Calculated properties

PBEsol run on ordered In0.5Ga0.5Se, nanosheet (remark: doubtful: the cell and its end members may not have kept one structure) finished: mixing enthalpy ΔH_mix with respect to InSe and GaSe in the same 2D structure = 8.295 meV per atom